According to transition-state theory on HSE06-D3(BJ)//r2SCAN+rVV10, the etch step (*O)2SiF2 + CF3(g) → (*O)SiF2(CF3) + *O• (CF3• breaking the Si-O back bond, from the Si side) on F-covered α-quartz SiO2(0001) at 9.7 F nm⁻² (1.44 nm² cell) (remark: this method missed its lab check on barriers; semilocal DFT tends to lower or remove radicals' barriers) has a log10(rate/s⁻¹) per free site, from the gas at 1 Torr and 25 °C of -46.5, a log10(rate/s⁻¹) per free site, from the gas at 1 Torr and 250 °C of -25.9, a log10(rate/s⁻¹) per free site, from the gas at 1 Torr and 600 °C of -14.8 and a log10 k_ads→TS (s⁻¹) at 25 °C, adsorbed state as reactant of -37.5.